Calculated properties

Mo₂OsTe₄ (P1̄)
functional: DFT-PBEsol
formation energy from the elements: -0.25 eV/atom

ScGa₂N₃ (Cmc2₁)
functional: DFT (LDA)
remark: doubtful: it includes the strain energy of another functional's geometry
formation energy from the elements: -1.19 eV/atom

Cu₂HgGeS₂Se₂ (Fmm2)
functional: PET-MAD-S 1.6+D3(BJ) (machine-learned potential)
formation energy from the elements: -0.35 eV/atom

PdCuAl₂ (Fm3̄m)
functional: DFT (LDA)
remark: doubtful: it includes the strain energy of another functional's geometry
formation energy from the elements: -0.57 eV/atom

PtSSe (R-3m), sheet, 1 layer
functional: MS1
remark: doubtful: it includes the strain energy of another functional's geometry
formation energy from the elements: -0.37 eV/atom

Cu₃Sn (P6₃/mmc)
functional: DFT (LDA)
remark: doubtful: it includes the strain energy of another functional's geometry
formation energy from the elements: 0.02 eV/atom
observed: Cu3Sn (ε): formation enthalpy -31 kJ/mol, or -0.081 eV/atom (298 K)

ZrSe₂ (R3̄m)
functional: vdW-DF-cx
remark: doubtful: it includes the strain energy of another functional's geometry
formation energy from the elements: -1.42 eV/atom

MgGa₂SiN₄ (I4̄2m)
functional: DFT (r2SCAN)
formation energy from the elements: -0.98 eV/atom

Pd5AuCu2 (I4/mmm)
functional: DFT (LDA)
remark: doubtful: it includes the strain energy of another functional's geometry
formation energy from the elements: -0.03 eV/atom

BaSrIr₂O₆ (P3m1)
functional: DFT-PBEsol
formation energy from the elements: -1.66 eV/atom

Ti₆HfCN₆ (R3m)
functional: vdW-DF
remark: doubtful: it includes the strain energy of another functional's geometry
formation energy from the elements: -1.77 eV/atom

La₄Ir₃RhAu₂ (Cm)
functional: MACE-MPA-0 (machine-learned potential)
formation energy from the elements: -0.72 eV/atom

Mg₆In₂Ga (P6̄2m)
functional: PET-OMat-S (machine-learned potential)
formation energy from the elements: -0.12 eV/atom

Ga₈N₃As₄Sb (P3m1)
functional: PET-MAD-S 1.6 (machine-learned potential)
formation energy from the elements: -0.11 eV/atom

Mo₂VReS₈ (Imm2)
functional: DFT (LDA)
remark: doubtful: it includes the strain energy of another functional's geometry
formation energy from the elements: -1.04 eV/atom

SbSeS (Cm)
functional: TM
remark: doubtful: it includes the strain energy of another functional's geometry
formation energy from the elements: -0.27 eV/atom

Au8Ag3In2 (Cmmm)
functional: AM05
remark: doubtful: it includes the strain energy of another functional's geometry
formation energy from the elements: 0.06 eV/atom

Ca4AgAu2Bi (R-3m)
functional: PET-OMat-S (machine-learned potential)
formation energy from the elements: -0.69 eV/atom

BeCd3Te4 (I-42m)
functional: DFT (r2SCAN)
formation energy from the elements: -0.52 eV/atom

YRuO₄ (P2₁/c)
functional: hybrid DFT (HSE06)
remark: doubtful: it includes the strain energy of another functional's geometry
formation energy from the elements: -1.96 eV/atom

V₆Ga₂C (I4/mmm)
functional: r²SCAN+SOC
remark: doubtful: it includes the strain energy of another functional's geometry
formation energy from the elements: -0.35 eV/atom

Sr₂BiI (R3̄m)
functional: hybrid DFT (HSE06)
formation energy from the elements: -1.42 eV/atom

MgCdZn₂TeSe₃ (Pm)
functional: DFT (r2SCAN)
formation energy from the elements: -0.84 eV/atom

ordered Sb₂Se₀.₅Te₂.₅ (P2/m)
functional: rev-vdW-DF2
formation energy from the elements: -0.16 eV/atom

Li4Bi4SeS3 (Cm)
functional: DFT-PBEsol
formation energy from the elements: -0.69 eV/atom

SnGeTe₃ (P3̄1m), atomically thin sheet, 1L
functional: PET-OMat-S (machine-learned potential)
remark: doubtful: it includes the strain energy of another functional's geometry
formation energy from the elements: -0.13 eV/atom

Hf₃CdHg₂Ga₆ (C2/m)
functional: DFT (r2SCAN)
formation energy from the elements: -0.25 eV/atom

Ca2Zn3Al (P63/mmc)
functional: TM
remark: doubtful: it includes the strain energy of another functional's geometry
formation energy from the elements: -0.26 eV/atom

MgPd₃Au₃ (P6₃/m)
functional: DFT (r2SCAN)
formation energy from the elements: -0.33 eV/atom

Pb8Se3S3 (C2/m)
functional: DFT (r2SCAN)
formation energy from the elements: -0.44 eV/atom

ZrSnS₂Se₂ (C2/m), atomically thin sheet, 1L
functional: r²SCAN-L
remark: doubtful: it includes the strain energy of another functional's geometry
formation energy from the elements: -0.98 eV/atom

Co₄PdNi (P6̄m2)
functional: BEEF-vdW
remark: doubtful: it includes the strain energy of another functional's geometry
formation energy from the elements: 0.08 eV/atom